Crystal  Symmetry  Functional  Result
TlHg5Cl11  C2/m  r2SCAN+rVV10  minimum mercury–chlorine bond distance d_min 2.32 angstrom; minimum thallium–chlorine bond distance d_min 3.21 angstrom
Ag₂Sn₃Te₄  C2/m  r2SCAN+rVV10  minimum silver–tellurium bond distance d_min 2.84 angstrom; minimum tin–tellurium bond distance d_min 2.99 angstrom